According to PW6B95-D3(BJ)//ωB97X-D3(BJ), the gas-phase addition WOF4 + SiH4 → W(SiH3)(OH)F4 (remark: not checked against measurements) has an enthalpy of reaction at 298 K of 96.4 kJ mol⁻¹. According to CCSD(T)//ωB97X-D3(BJ), the gas-phase formation of Al(NH2)3 and HF from Al(NH2)2F and NH3 by protonolysis has an enthalpy of reaction at 298 K of 103.3 kJ mol⁻¹. According to ωB97M-V//ωB97X-D3(BJ), the gas-phase ligand exchange Al(CH3)2Cl + SiH(CH3)3 → AlH(CH3)2 + SiCl(CH3)3 (remark: not checked against measurements) has an enthalpy of reaction at 298 K of 56.5 kJ mol⁻¹, a free enthalpy of reaction Δ_rG at 100 °C and 1 bar of 56.9 kJ mol⁻¹, a free enthalpy of reaction Δ_rG at 200 °C and 1 bar of 56.9 kJ mol⁻¹, a free enthalpy of reaction Δ_rG at 300 °C and 1 bar of 56.7 kJ mol⁻¹ and a free enthalpy of reaction Δ_rG at 400 °C and 1 bar of 56.5 kJ mol⁻¹. At the PW6B95-D3(BJ)//ωB97X-D3(BJ) level, the gas-phase silylation YCl3 + SiHCl3 → Y(SiCl3)Cl2 + HCl (remark: not checked against measurements; a species has a lower isomer; an atom bridges the metal and another atom in the product) shows an enthalpy of reaction at 298 K of 141.5 kJ mol⁻¹.